First-principles data

Within r2SCAN, cubic lanthanum copper oxide (LaCu7O12) [Im-3] is found to have a cell length a of 7.286 angstrom.
Within r2SCAN, a Lu_{La} center (4-fold site) in tetragonal AtLa3O4 [P4/mmm] (1-in-12 replacement) is found to have a cell length a of 4.139 angstrom, a length of lattice vector c of 9.879 angstrom, an average distance from the dopant site to its 4 nearest neighbors of 2.158 angstrom and a per-atom volume change ΔV/V_0 of -1.389 %.
Within HSE06, trigonal Fe2Co2PtNi intermetallic [P-3m1] (remark: doubtful: it includes the strain energy of another functional's geometry) is found to have an E_form of -0.4 eV atom⁻¹.
Within vdW-DF-cx, F substituting for O (next to 1 Ge and 1 Si) in GeSiN2O [Pc] (1 in 8) (remark: doubtful: it includes the strain energy of another functional's geometry) is found to have a substitution energy of 0.9 eV.
Within r2SCAN, Ta4HfV3C6 [P1] is found to have a mean bond length at the Hf site for 4-fold coordination of 2.206 angstrom.
A W_{Ni} center in Ni (1-in-27 replacement) was studied in PBEsol+DMFT, where its largest long-lived d-shell local moment in the paramagnetic state equals 0.300 μB and its largest equal-time local magnetic moment of any d shell equals 1.039 μB.
Within BEEF-vdW, a C_{B} center in rhombohedral zirconium boride (Zr2B) [R-3m] (1-in-8 replacement) is found to have a substitution energy of 1.5 eV.
Within LDA, monoclinic ordered Hf0.5Zr0.5S1.75Se0.25 [Cm] is found to have a harmonic mean of the directional hole effective masses of 0.443 m₀.
The (110) surface of cubic AuCu intermetallic [Pm-3m] (thickness t = 4.3 Å) was studied in r2SCAN (remark: doubtful), where its DOS within ~0.2 eV of E_F equals 0.360 states/eV per atom.
Within PBEsol, a neutral Y_{i} center in tetragonal YCuIn5 intermetallic [P4/mmm] (28-atom supercell, elemental reference states) is found to have an E_form of -0.8 eV.
the (11-20) trigonal ordered KHgAs0.5Sb0.5 surface [P3m1] (thickness t = 7.0 Å) was studied in r2SCAN+D4, where its E_vac − E_VBM equals 4.0 eV.
Ba2In2Bi2P [C2/m] was studied in vdW-DF3-opt2 (remark: doubtful: it includes the strain energy of another functional's geometry), where its E_form equals -0.6 eV atom⁻¹.
The (101) surface of ZrTa2Al4 [I4/mmm] (8.4 Å film) was studied in HSE06, where its DOS within ~0.2 eV of E_F equals 0.493 states/eV per atom.
Within vdW-DF-C09, In substituting for Hg in HgS [P42/mnm] (1 in 16) (remark: doubtful) is found to have a substitution energy of -0.4 eV.
Within r2SCAN, the (010) surface of orthorhombic Mg5Rh6Bi intermetallic [Cmmm] (thickness t = 13.2 Å) is found to have a surface energy per unit area of 1.8 J m⁻².
Within OFR2, trigonal ordered Hf0.75Ti0.25P [P3m1] (remark: doubtful: it includes the strain energy of another functional's geometry) is found to have an E_form of -1.3 eV atom⁻¹.
Within r2SCAN, Sb substituting for Se in SrAu2SiSe4 [I222] (25% Sb) is found to have a cell length a of 6.869 angstrom, a b-axis length of 8.261 angstrom, a length of lattice vector c of 7.506 angstrom, an average distance from the dopant site to its 2 nearest neighbors of 2.578 angstrom and a per-atom volume change ΔV/V_0 of -2.040 %.
Cd substituting for Au in Y2Rh3Au [R-3m] (1 in 4) was studied in PBEsol, where its substitution energy equals 0.8 eV.
Within PBEsol, the (010) surface of Zn2SeTe [Cm] (8.3 Å film) is found to have a conduction band minimum below the vacuum level of 3.6 eV.
The (100) surface of tetragonal sodium chromium oxide (Na2CrO4) [I-42m] (thickness t = 5.5 Å) was studied in HSE12s, where its conduction band minimum below the vacuum level equals 2.8 eV.
monoclinic ordered ZnSe0.25S0.75 [Cm] was studied in BEEF-vdW, where its V/N equals 21 A^3/atom.
hexagonal AlAsC2Mn4 [P-6m2] was studied in AM05, where its DOS within ~0.4 eV of E_F equals 0.665 states/eV per atom, its spin polarization ratio near the Fermi energy equals -16.21 % and its largest local magnetic moment (spin contribution) equals 1.902 μB.
Within r2SCAN, C substituting for N in ScZrN2 [R-3m] (1 in 14) is found to have a cell length a of 3.219 angstrom, a length of lattice vector c of 15.78 angstrom, an average distance from the dopant site to its 6 nearest neighbors of 2.270 angstrom and a per-atom volume change ΔV/V_0 of 0.763 %.
The (10-11) surface of Ru2IrO6 [P-3m1] (11.2 Å film) was studied in LDA, where its vacuum work function equals 6.1 eV.
Within HSE06, a Ge_{Ga} center (site 2 of 2) in orthorhombic Al2B3Ga3P8 [P222] (1-in-6 replacement) is found to have a calculated largest gap near E_F of 1.300 eV and a calculated ε(lowest unoccupied) − ε(highest occupied) of 0.000 eV.
Within PET-OMAD-S (machine-learned potential), a neutral V_{Si} center (site 2 of 2) in orthorhombic C4MoSi3 [Pmm2] (32-atom supercell, elemental reference states) is found to have an E_form of 5.0 eV.
monoclinic AuCsSeTe2 [C2/c] was studied in HSE06, where its cell length a equals 6.957 angstrom, its b-axis length equals 13.79 angstrom, its length of lattice vector c equals 8.446 angstrom, its crystallographic density D_x equals 5.627 g/cm3, its nearest-neighbor distance averaged over all atoms equals 2.820 angstrom and its β angle of the conventional unit cell equals 104.7 deg.
monoclinic LuO16Sc2Ta4Y [C2] was studied in r2SCAN, where its calculated E_gap equals 4.3 eV.
Within PBEsol, the (11-20) surface of hexagonal Ca2Mg6Y intermetallic [P6/mmm] (thickness t = 13.6 Å) is found to have a vacuum work function of 3.6 eV.
Within r2SCAN+SOC, the (100) surface of orthorhombic Mg2PtPd3 intermetallic [Cmmm] (thickness t = 8.0 Å) is found to have a vacuum work function of 4.3 eV.
Within SevenNet-0 (machine-learned potential), Fe5Co4Si3 [Imm2] is found to have a v_t (polycrystal) of 2.547 km s⁻¹ and a θ_D^el of 384.9 K.
The (11-20) surface of hexagonal Co4PtNi intermetallic [P6/mmm] (thickness t = 8.0 Å) was studied in HSE06 (remark: doubtful: the cells may be in different spin or electronic states, so their differences needn't come from the stated change), where its vacuum work function equals 4.6 eV.